formula, case, theory, E_surf [J m-2]
fergusonite YNbO4, "(010) surface, 5.5 Å thick film", SevenNet-l3i5 (machine-learned potential), 0.96